Computed values

r2SCAN run on Sc2InGa (space group No. 225) finished: ΔEf = -0.5 eV atom⁻¹
r2SCAN run on ZnSnNCl (space group No. 33) finished: ΔEf = -0.4 eV atom⁻¹
PBE run on Pr2Lu4O9 (space group No. 12) finished: ΔEf = -3.4 eV atom⁻¹
r2SCAN+D4 run on SiH2S (space group No. 12) finished: ΔEf = -0.3 eV atom⁻¹